a-InGaZnO$_4$ (cooling rate 270 K/ps), O atom (neighbours Ga at 1.86 Å (which has 5 O), Zn at 1.94 Å (4 O), In at 2.13 Å (5 O); 2.62 Å from the defect) at an O vacancy (charge 0; the missing O was bonded to 2 Ga and 1 Zn; nearest metals Zn at 1.6 Å, Ga at 1.8 Å, Ga at 1.8 Å, Zn at 3.2 Å and In at 3.4 Å), 1 eV broadening, energies calibrated against the measured ZnO peak
functional: r²SCAN with half a core hole
remark: not checked against measurements; a learned potential made the glass
σ$_{peak}$ (O K-edge absorption, 1st of 4 peaks): 0.43 Mb
cross section at the 2nd of 4 maxima in the O K-edge NEXAFS: 1.22 Mb
oxygen K-edge X-ray absorption cross section at peak 3 of 4: 0.69 Mb
oxygen K-edge X-ray absorption cross section at peak 4 of 4: 0.46 Mb